First-principles data

compound; space group; system; theory; result
K2YSbTe4; P2/m; -; r2SCAN; "lattice parameter a 7.829 angstrom; lattice constant b 4.490 angstrom; c-axis lattice parameter 8.561 angstrom"
tetragonal Fr₂TaOCl₅; I4mm; substitutional tellurium on the chlorine site (site 2 of 2), 1 out of 20; HSE06; "lattice parameter a 7.432 angstrom; c-axis lattice parameter 11.18 angstrom; d_avg (doped site to nearest atom) 2.751 angstrom; atomic volume change ΔΩ/Ω0 2.779 %"
trigonal GaB₂P₃; P3m1; -; r2SCAN; "lattice parameter a 3.412 angstrom; c-axis lattice parameter 17.05 angstrom"
tetragonal TaNbSn intermetallic; I4mm; -; r2SCAN; "lattice parameter a 3.546 angstrom; c-axis lattice parameter 9.091 angstrom"
RhAsP; P21; -; r2SCAN; "lattice parameter a 5.932 angstrom; lattice constant b 5.954 angstrom; c-axis lattice parameter 6.024 angstrom; density ρ 7.106 g cm⁻³; average nearest-neighbor distance ⟨dNN⟩ 2.330 angstrom; conventional-cell β 113.5 deg"
orthorhombic barium copper oxide Ba₂CuO₃; Immm; substitutional hafnium on the copper site, 1 out of 5; r2SCAN; "lattice parameter a 3.754 angstrom; lattice constant b 4.368 angstrom; c-axis lattice parameter 13.26 angstrom; mean dopant-site bond length (CN = 4) 2.009 angstrom; atomic volume change ΔΩ/Ω0 6.517 %"
orthorhombic ordered In₀.₇₅Ga₀.₂₅As; Amm2; substitutional germanium on the arsenic site (site 4 of 5), 1 out of 16; r2SCAN; "lattice parameter a 4.207 angstrom; lattice constant b 16.97 angstrom; c-axis lattice parameter 12.11 angstrom; mean dopant-site bond length (CN = 4) 2.607 angstrom; atomic volume change ΔΩ/Ω0 0.083 %"
Co7Al12; P-1; Ga substituting for Al (site 4 of 6), 1 in 24; r2SCAN; "lattice parameter a 4.671 angstrom; lattice constant b 6.291 angstrom; c-axis lattice parameter 8.641 angstrom; mean dopant-site bond length (CN = 5) 2.457 angstrom; atomic volume change ΔΩ/Ω0 0.013 %"